Calculated properties

1. single I-for-Si substitution in the terminating Ni/Si plane of NiSi(111), unit cell with b < a < c, I leaves the site during geometry optimization: RPBE on rescaled rev-vdW-DF2 geometries (remark: the same calculation in rev-vdW-DF2 missed its lab check on pure metals) E_sub (I from HI(g) − ½H2(g), Si to Si(s)) 0.00 eV, E_seg (vs. equivalent site 4.9 Å deep, negative when this site is preferred) -3.88 eV
2. splitting of surface-bound CH3CH2OH into surface-bound CH2CH2OH and one H adatom on Ru(0001) with C6H5C2H5 preadsorbed at an areal density of 1.3 nm⁻², 1.59 nm² cell, PhEt: ethylbenzene: r2SCAN+rVV10//rev-vdW-DF2 (remark: the same calculation in rev-vdW-DF2 missed its lab check on clean surfaces' barriers) E_TS − E_IS, with the adsorbed reactant as initial state 0.78 eV, activation barrier for the back reaction starting from separately adsorbed products 0.98 eV
3. carbon-depositing step CCN* → CN* + C* on silicon-terminated TaSi2(10-12): rev-vdW-DF2 (remark: this method missed its lab check; the surface itself rearranges) E_TS − E_IS, with the adsorbed reactant as initial state 1.32 eV
4. wz-GaN:Mg,Sn with 25% Mg and 25% Sn as percentages of all cation sites, cell and ions relaxed to zero stress, single Ga24Mg12Sn12N48 SQS cell: r2SCAN+rVV10 (remark: not checked against measurements) v_L along c at constant D 7.30 km s⁻¹
5. free pair of neutral neon and krypton atoms, b = 0 trajectory on the lowest electronic state found, as a function of relative translational energy: scalar-relativistic Hartree-Fock (remark: the same calculation in r2SCAN missed its lab check on noble gases' repulsion below 80 eV) minimum internuclear distance at a collision energy of 1 eV 2.253 angstrom, minimum internuclear distance at a collision energy of 3 eV 1.944 angstrom, minimum internuclear distance at a collision energy of 10 eV 1.589 angstrom, minimum internuclear distance at a collision energy of 30 eV 1.229 angstrom, minimum internuclear distance at a collision energy of 100 eV 0.900 angstrom, minimum internuclear distance at a collision energy of 300 eV 0.677 angstrom
6. β-ZrF4(100) carrying one extra ZrF4 formula unit, reaction Zr* + 4 F* + 2 PMe3(g) → ZrF4(PMe3)2(g) at the added Zr atom (originally bonded to 6 F), surface area of 1.54 nm² per cell: RPBE//r2SCAN+rVV10 (remark: not checked against measurements) overall energy of reaction per atom etched -0.86 eV
7. aqueous conversion of [FeF2(H2O)4] (octahedral, quintet) to [FeF2(H2O)2] (tetrahedral, quintet), atom balance closed with H2O(liq): LC-ωPBE-D3(BJ)/SMD//B3LYP-D4 with no outer waters (remark: not checked against measurements) standard Gibbs free energy change at 25 °C -0.7 kJ/mol
8. β-Si3N4(0001), surface coverage 6.0 NH2 nm⁻² and 6.0 NH nm⁻², reaction N-HfCl3* + NH3 → N-HfCl2(NH2)* + HCl (co-reactant's ligand exchange; following N-H* + HfCl4 → N-HfCl3* + HCl; the grafted Hf is bonded to one N and three NH2 of the surface), A = 1.50 nm² per surface cell: rev-vdW-DF2//r2SCAN+rVV10 (remark: not checked against measurements) E_ads of the unreacted molecule (negative = bound) -0.51 eV, reaction energy after desorption of the gaseous product, relative to the separated reactants 1.14 eV, energy of reaction from isolated reactants to adsorbed products, before any product desorbs 0.61 eV, desorption energy of the gaseous product 0.53 eV
9. Fe_4 cluster on the clean Ti-terminated TiN(111) surface, not reacted with the substrate: RPBE (remark: the same calculation in r2SCAN+rVV10 missed its lab check; the slab's magnetism may be an artefact; its magnetic state differs between methods) energy of the heaped or upright form less the flat-lying form 1.22 eV
10. the gas-phase dissociation RhO(OH)2⁻ → RhO(OH)⁻ + OH: ωB97M-V//ωB97X-D3(BJ) (remark: not checked against measurements; unsure, as CCSD(T) disagrees; a ground state's spin is unsure) ΔE_diss(0 K) 2.72 eV
11. bare Cu(111), NH3 adsorbed on a full inhibitor layer of acetylacetone (enol) (bound by Hacac → C5H7O2* + ½ H2; 2.7 per nm²), 1.48 nm² cell, gas at 10 Pa: transition-state theory on optB88-vdW//r2SCAN+rVV10 (remark: r2SCAN+rVV10 missed its lab check on layers' densities and losses; includes a rearrangement of the surface) lg θ_eq for molecular adsorption at 250 °C, with no reactions considered -7.4
12. amorphous In-Ga oxide (In:Ga = 3:1), O atom (neighbours Ga at 1.88 Å (which has 4 O), Ga at 1.91 Å (4 O), In at 2.19 Å (5 O), In at 2.55 Å (6 O); 2.25 Å from the defect) at an O vacancy (charge +2; the missing O was bonded to 4 In and 1 Ga; nearest metals Ga at 2.2 Å, In at 2.2 Å, In at 2.4 Å, In at 2.5 Å and In at 2.6 Å), 1 eV broadening, energy scale calibrated to ZnO's measured peak: r2SCAN with half a core hole (remark: not checked against measurements; a learned potential made the glass; includes a lasting rearrangement of the glass) O K-edge XANES peak height (absolute cross section, peak 1 of 2) 1.12 Mb, O K-edge absorption cross section at the 2nd of 2 peaks 0.84 Mb
13. monoclinic HfO2 (space group P21/c, No. 14), Pd substitutional on Hf: DD-RSH-CAM (remark: less sure for a partly filled d or f shell) (0/1-) acceptor level above the valence band 2.68 eV, (0/1-) acceptor level below the conduction band 4.10 eV, (1-/2-) double acceptor level above the valence band 3.09 eV, (1-/2-) double acceptor level below the conduction band 3.69 eV, (2-/3-) triple acceptor level above the valence band 4.89 eV, (2-/3-) triple acceptor level below the conduction band 1.90 eV
14. a-InGaZnO (In:Ga:Zn = 2:3:1), In atom (neighbours O at 2.09, 2.16, 2.23, 2.25, 2.26 and 2.28 Å; nearest metal Ga at 3.09 Å; 4.36 Å from the defect) at an O vacancy (charge +1; the missing O was bonded to 1 In and 2 Ga; nearest metals Ga at 1.9 Å, In at 2.6 Å, Ga at 2.8 Å, In at 3.2 Å and Ga at 3.5 Å): HSE06 on r2SCAN geometries (remark: a learned potential made the glass; it may ionize in a larger cell; this form is never the stable one in HSE06) spin-up minus spin-down s-electron count in the atomic PAW sphere 0.006 electrons, on-site p spin magnetisation within the PAW radius 0.000 electrons, atomic d spin population ρ_d within the PAW radius 0.000 electrons
15. YAG (Y3Al5O12) (space group Ia-3d), W on Al's site, on the 16a site with 6 O neighbours at a mean 1.92 Å: HSE06 r_min(W–O), charge state q = 0 2.09 angstrom, tungsten displacement from the lattice site in the 0 charge state 0.00 angstrom, r_min(W–O), charge state q = -1 2.07 angstrom, tungsten displacement from the lattice site in the -1 charge state 0.22 angstrom
16. vacant O site near the interface of (001)-oriented monoclinic HfO2 on amorphous SiO2, distance to interface 1 = 3.4 Å, in a-SiO2, Si coordination number 2: HSE06 (remark: one site in one model; one charge is only metastable; this method missed its lab check) trap level E_t(0/-1) above E_V of monoclinic HfO2 5.93 eV, depth of the (0/-1) transition level below the m-HfO2 conduction-band edge -0.24 eV, E_t − E_v (0/-1), a-SiO2 6.47 eV, trap depth below the conduction band of amorphous SiO2, 0/-1 transition 1.00 eV, trap level E_t(0/-2) above E_V of monoclinic HfO2 5.84 eV, depth of the (0/-2) transition level below the m-HfO2 conduction-band edge -0.16 eV
17. amorphous SiO2 with 4.1 OH/nm², reaction BuPO3H2 → O2P(OH)Bu* + H* (by O-H scission, opening one of the surface's Si-O bonds; BuPO3H2 = butylphosphonic acid), 1.45 nm² supercell, gas pressure 10 Pa: transition-state theory on HSE06-D3(BJ)//r2SCAN+rVV10 (remark: r2SCAN+rVV10 missed its lab check on sticking probabilities; an unconfirmed saddle; one patch of a glass that a learned potential made; the slab has a lower form; with estimated vibrations) log10[k(250 °C)/s⁻¹] for the adsorbed precursor state reacting 7.6
18. wz-GaN:Ca,Si with 25% Ca and 25% Si as percentages of all cation sites, σ = 0, Ga24Ca12Si12N48 SQS (one configuration), lowest path found for P reversal of 48 f.u., no constraint on the path: PBEsol (remark: not checked against measurements) energy barrier to polarisation reversal, ΔE_b 54.3 meV per formula unit
19. unsupported (010) nanosheet of 5 cation layers taken from the θ polymorph of Al2O3 (C2/m), Miller indices referred to a 11.8 × 2.9 × 5.6 Å cell, clean surface: r2SCAN+rVV10 (remark: not checked against measurements; it may have no barrier to the lower form; only metastable) magnitude of the lateral cation–anion polar displacement at the film's mid-thickness 0.062 angstrom, absolute out-of-plane polar displacement of the cations with respect to the anions at mid-film 0.009 angstrom
20. [Ta(HCO3)(OH)4(H2O)] species in an aqueous medium, distorted octahedral, singlet, ligand bound by 1 O, protonated at O; ligand, in any protonation state: carbonate: B3LYP-D4/C-PCM with no outer waters O–H bond length of the H with the most positive partial charge 0.972 angstrom, zero-point vibrational energy 274.3 kJ/mol, coordination number of Ta 6
21. HfAl (space group Cmcm), Al on Hf's site: RPBE + dilute-defect thermodynamics (remark: not checked against measurements) effective formation energy at 300 °C in the stoichiometric crystal 1.19 eV, effective formation energy at 300 °C with 0.2 at.% excess Al 0.00 eV, effective formation energy at 300 °C with 0.2 at.% excess Hf 2.38 eV
22. amorphous In-Ga oxide (In:Ga = 1:1), In atom (bonded to 6 O at 2.04 to 2.40 Å), defect-free, quenched sample 2: LAK on r2SCAN geometries (remark: such values missed their lab check, which had only other elements; a learned potential made the glass) nuclear quadrupole interaction constant C_Q(¹¹⁵In) -347 MHz
23. bare CoSi2(111), ending in a Si-Co-Si trilayer, surface Co atom (bonded to 7 Si, and to Hf of the adsorbate; 0.6 Å below the adsorbate-free surface's top heavy atom; one of 3 alike) beside intact adsorbed Hf(NEtMe)4, coverage 0.91 per nm²: r2SCAN+rVV10 smallest bond length d(Co–Si) 2.27 angstrom, largest bond length d(Co–Si) 2.34 angstrom, surface–adsorbate Co–Hf bond length 3.25 angstrom
24. thermal ALD of rhodium on Rh(111) by successive exposures to Rh(N,N'-dimethylacetamidinate)(CO)2, HI and H2, doses: 10 Pa for 2 s then 100 Pa for 10 s then 100 Pa for 10 s, with 5 s purges, Me-amd: N,N'-dimethylacetamidinate: a mean-field microkinetic model on RPBE//rev-vdW-DF2 (worse than guessing on published processes) (remark: this model missed its lab check; the model has no sink for the precursor's carbon, so any that stays limits growth; near this end, may be a numerical spike; near this end, growth that counts as self-limited may still rise with the dose) ALD window start temperature (temperature scan 50 to 400 °C) 150 °C
25. zinc-blende TeZn, Ti interstitial: r2SCAN+rVV10 with HSE06 band edges (remark: a lower state may be missing; such peaks were too low in GaN) vertical emission energy for radiative electron capture by the +2 state 1.45 eV
26. elementary step CH3N(CH3)CH2CHN(CH3)CH3* + O* → CH3N(CH3)CHCHN(CH3)CH3* + OH* on Co(0001): harmonic transition-state theory on optB88-vdW//rev-vdW-DF2 (remark: the same calculation in rev-vdW-DF2 missed its lab check on barriers) log10 k_fwd (s⁻¹ per site, unit coverages) at 200 °C 1.7, log10 k_fwd (s⁻¹ per site, unit coverages) at 300 °C 3.8, log10 k_fwd (s⁻¹ per site, unit coverages) at 400 °C 5.2, log10 of the reverse rate constant in s⁻¹ at 300 °C, per site at unit coverages 4.1
27. H interstitial near the interface between HfO2/SiO2 and Si0.75Ge0.25(001) strained to Si, 0.4 Å into Si0.75Ge0.25 from its (001) underside (interface 4, with SiO2), Si coordination 2 at defect charge +1 and 1 at defect charge -1: HISS (remark: one site in one model; the same calculation in HSE06 missed its lab check) +1/-1 trap level above the Si0.75Ge0.25 valence band edge 0.65 eV
28. CuNiSb2 (space group P-3m1, No. 164): PBEsol (remark: not checked against measurements) ballistic conductance per unit area across the (0001) plane 0.606 ×10¹⁵ S/m², ballistic conductance per unit area across the (10-10) plane 0.729 ×10¹⁵ S/m², ballistic conductance per unit area across the (11-20) plane 0.742 ×10¹⁵ S/m², ballistic conductance per unit area across the (10-11) plane 0.672 ×10¹⁵ S/m², average Sharvin conductance per unit area over all plane orientations 0.682 ×10¹⁵ S/m²
29. free pair of neutral nitrogen and lutetium atoms, energies in the center-of-mass system, classical scattering by the repulsive branch of the lowest state identified: scalar-relativistic PBE0 (remark: not checked against measurements) diffusion cross section at 100 eV 2.59 Å², diffusion cross section at 300 eV 1.62 Å², diffusion cross section at 1000 eV 0.834 Å², diffusion cross section at 3000 eV 0.399 Å²
30. hydrogenated amorphous carbon (a-C:H) with 36% H (modelled as C96H54), reaction C=C + H2O → C(OH)-CH of one molecule with one C=C bond, at one 1.33 Å bond picked as typical, with the attacked C bonded to 3 C, and the double bond's other C to 3 C at angles of 108° and 125° to the bond: transition-state theory on r2SCAN+rVV10 (remark: not checked against measurements; the glass is a bond-switching model; the highest of 2 saddles; no tunnelling or back reaction) log10 of the attempt frequency in s⁻¹ at 900 °C, including the zero-point energy factor 12.1
31. amorphous In-Ga-Zn oxide (In:Ga:Zn = 5:1:6), O atom (neighbours Zn at 1.89 Å (which has 4 O), Zn at 1.91 Å (4 O), Zn at 2.07 Å (3 O), In at 2.21 Å (7 O); 2.88 Å from the defect) at an O vacancy (charge 0; the missing O was bonded to 1 In and 3 Zn; nearest metals In at 1.5 Å, Zn at 1.5 Å, Zn at 2.4 Å, Zn at 2.9 Å and In at 3.5 Å), 1 eV broadening, energy scale calibrated to ZnO's measured peak: LAK with a full core hole on r2SCAN geometries (remark: not checked against measurements; a learned potential made the glass; it may ionize in a larger cell) O K-edge XANES peak height (absolute cross section, peak 1 of 3) 1.11 Mb, O K-edge absorption cross section at the 2nd of 3 peaks 0.68 Mb, photoabsorption cross-section σ at the 3rd of 3 O K-edge peaks 0.44 Mb
32. GaInO4Zn (space group P2/m, No. 10), Al substitutional on Ga complexed with the H interstitial, row-ordered Ga/Zn, charge state +1, C1 symmetry (close to Cs): r2SCAN d(H–O) at the defect 0.969 angstrom, d(H···O) from the defect H to the closest acceptor it faces 2.106 angstrom, interatomic distance d_Al–O from the defect Al, averaged over 3 adjacent O atoms 1.817 angstrom, total spin magnetic moment 0 μB